Calculations on As₂GaN₂Sb₃ [Cmm2] with r²SCAN yield a volume of 22 Å³ per atom.